compound; symmetry; case; theory; remark; formation energy from the elements [eV atom⁻¹]
MgHgZn2O4; #121; -; MACE-MPA-0 (machine-learned potential); -; -1.54
Pb3Si; #51; -; WC; doubtful: it includes the strain energy of another functional's geometry; 0.40
AlCo5Ni4; P3m1; -; DFT-r2SCAN; -; -0.03
Ba2Zr2O5; #123; -; DFT-r2SCAN; -; -3.29
InSbSe2; #12; -; DFT-HSE06; -; -0.41
MgZnSn2O6; #146; -; DFT (LDA); doubtful: it includes the strain energy of another functional's geometry; -2.00
FeCoPt6; #139; -; rMS-RPBEl; doubtful: it includes the strain energy of another functional's geometry; -0.18
Hf2Rh2GaAl; #187; -; DFT-HSE06; -; -0.90
Cr2Pt9Cu; #139; I4/mmm-ordered, unlike-pair fraction 67%; MACE-MPA-0 (machine-learned potential); -; -0.21
CdZn5S5Se; #156; -; DFT (LDA); doubtful: it includes the strain energy of another functional's geometry; -0.79
Al3NP2; #156; -; DFT-r2SCAN; -; -0.73
TiMoSeTe3; #187; -; DFT-HSE06; doubtful: it includes the strain energy of another functional's geometry; -0.62
Zr6GeSb2; #190; -; PET-MAD-S 1.6 (machine-learned potential); -; -0.72
Sb4TeSe3I4; P3m1; -; PET-OMAD-S+D3(BJ) (machine-learned potential); -; -0.43
Ag4CuAl5; #123; -; MACE-MPA-0 (machine-learned potential); -; -0.05
Fe4Co2PdNi; #99; -; DFT-PBEsol; -; 0.01